| compound | symmetry | functional | result |
|---|---|---|---|
| Rh5CuIn6 | P2/m | DFT (r2SCAN) | mean Bader charge (Rh) -0.72 e; mean Bader charge (Cu) -0.11 e; mean Bader charge (In) 0.62 e |
| SrLaPd5Ge2 | P4/mmm | DFT (r2SCAN) | mean Bader charge (Sr) 1.31 e; mean Bader charge (La) 1.69 e; mean Bader charge (Pd) -0.58 e; mean Bader charge (Ge) -0.04 e |
| C26H30N2NiO4P2S4 | P-1 | r2SCAN+rVV10 | mean Bader charge (N) -1.33 e; mean Bader charge (H) 0.07 e; mean Bader charge (Ni) 1.02 e; mean Bader charge (C) 0.12 e; mean Bader charge (P) 2.65 e; mean Bader charge (O) -1.26 e |
| FePd4Cu4 | I4/mmm | DFT (r2SCAN) | mean Bader charge (Fe) 0.73 e; mean Bader charge (Pd) -0.31 e; mean Bader charge (Cu) 0.13 e |
| Ba2LaBiO6 | I4/m | DFT (r2SCAN) | mean Bader charge (Ba) 1.59 e; mean Bader charge (La) 2.10 e; mean Bader charge (Bi) 2.57 e; mean Bader charge (O) -1.31 e |
| Ca2Ir2In3 | C2/m | DFT (r2SCAN) | mean Bader charge (Ca) 1.38 e; mean Bader charge (Ir) -1.58 e; mean Bader charge (In) 0.13 e |
| Sc6AuAl3 | P21/m | DFT (r2SCAN) | mean Bader charge (Sc) 1.29 e; mean Bader charge (Au) -2.58 e; mean Bader charge (Al) -1.72 e |
| ScAgGa4 | Immm | DFT (r2SCAN) | mean Bader charge (Sc) 1.45 e; mean Bader charge (Ag) -0.27 e; mean Bader charge (Ga) -0.29 e |
| C5H4Cl2N2O | Pna21 | r2SCAN+rVV10 | mean Bader charge (C) 0.75 e; mean Bader charge (H) 0.08 e; mean Bader charge (O) -1.17 e; mean Bader charge (N) -1.28 e; mean Bader charge (Cl) -0.17 e |
| CrFeRh2 | Pmmm | DFT (r2SCAN) | mean Bader charge (Cr) 0.88 e; mean Bader charge (Fe) 0.55 e; mean Bader charge (Rh) -0.71 e |
| YMgAu2 | Fm-3m | DFT (r2SCAN) | mean Bader charge (Y) 1.78 e; mean Bader charge (Mg) 1.56 e; mean Bader charge (Au) -1.67 e |
| Cs4Tl2O | R-3m | DFT (r2SCAN) | mean Bader charge (Cs) 0.68 e; mean Bader charge (Tl) -0.63 e; mean Bader charge (O) -1.44 e |
| Yb3CoSn6 | Cmcm | DFT (r2SCAN) | mean Bader charge (Yb) 1.33 e; mean Bader charge (Co) -0.63 e; mean Bader charge (Sn) -0.56 e |
| Hf3VMn8 | P3m1 | DFT (r2SCAN) | mean Bader charge (Hf) 1.19 e; mean Bader charge (V) 0.57 e; mean Bader charge (Mn) -0.52 e |
| rhombohedral Th2Co17 | - | DFT (r2SCAN) | mean Bader charge (Th) 1.70 e; mean Bader charge (Co) -0.20 e |
| Sr3PuRe2N8 | P-3m1 | DFT (r2SCAN) | mean Bader charge (Sr) 1.59 e; mean Bader charge (Pu) 2.18 e; mean Bader charge (Re) 2.25 e; mean Bader charge (N) -1.43 e |
| Mg3TiIr4 | P4/mmm | DFT (r2SCAN) | mean Bader charge (Mg) 1.62 e; mean Bader charge (Ti) 1.62 e; mean Bader charge (Ir) -1.62 e |
| Ni2IrSn | P4/mmm | DFT (r2SCAN) | mean Bader charge (Ni) 0.02 e; mean Bader charge (Ir) -0.87 e; mean Bader charge (Sn) 0.84 e |
| YSc2InC | P4/mmm | DFT (r2SCAN) | mean Bader charge (Y) 1.62 e; mean Bader charge (Sc) 1.54 e; mean Bader charge (In) -2.30 e; mean Bader charge (C) -2.39 e |
| Co2As (dicobalt arsenide) | Fm-3m | DFT (r2SCAN) | mean Bader charge (Co) 0.15 e; mean Bader charge (As) -0.29 e |
| Ca5GeBr12 | C2/m | r2SCAN+rVV10 | mean Bader charge (Ca) 1.56 e; mean Bader charge (Ge) 1.01 e; mean Bader charge (Br) -0.73 e |
| VOs | Pm-3m | DFT (r2SCAN) | mean Bader charge (V) 1.22 e; mean Bader charge (Os) -1.22 e |
| NiCu | Pmma | DFT (r2SCAN) | mean Bader charge (Ni) -0.03 e; mean Bader charge (Cu) 0.03 e |
| Zr2RhAl3 | R-3m | DFT (r2SCAN) | mean Bader charge (Zr) 1.21 e; mean Bader charge (Rh) -3.23 e; mean Bader charge (Al) 0.27 e |
| Cs4CdU3O12 | Im-3m | DFT (r2SCAN) | mean Bader charge (Cs) 0.84 e; mean Bader charge (Cd) 1.37 e; mean Bader charge (U) 2.96 e; mean Bader charge (O) -1.14 e |
| NbFe4Co | F-43m | DFT (r2SCAN) | mean Bader charge (Nb) 1.12 e; mean Bader charge (Fe) -0.25 e; mean Bader charge (Co) -0.11 e |
| CsAgO2 | Cmcm | DFT (r2SCAN) | mean Bader charge (Cs) 0.87 e; mean Bader charge (Ag) 1.09 e; mean Bader charge (O) -0.98 e |
| Ba2InTe4 | P-1 | r2SCAN+rVV10 | mean Bader charge (Ba) 1.42 e; mean Bader charge (In) 0.81 e; mean Bader charge (Te) -0.91 e |
| MgTi2NiPt2Zn2 | P-4m2 | DFT (r2SCAN) | mean Bader charge (Mg) 1.56 e; mean Bader charge (Ti) 1.41 e; mean Bader charge (Ni) -0.31 e; mean Bader charge (Pt) -2.06 e; mean Bader charge (Zn) 0.04 e |
| Sr2Cu2ZnO2S2 | I4/mmm | DFT (r2SCAN) | mean Bader charge (Sr) 1.54 e; mean Bader charge (Cu) 0.42 e; mean Bader charge (Zn) 1.22 e; mean Bader charge (O) -1.40 e; mean Bader charge (S) -1.17 e |
| Ba2Cu2NiF12 | P-1 | r2SCAN+U | mean Bader charge (Ba) 1.77 e; mean Bader charge (Cu) 1.72 e; mean Bader charge (Ni) 1.56 e; mean Bader charge (F) -0.71 e |
| LaMgPd5P2 | P4/mmm | DFT (r2SCAN) | mean Bader charge (La) 1.66 e; mean Bader charge (Mg) 1.60 e; mean Bader charge (Pd) -0.47 e; mean Bader charge (P) -0.46 e |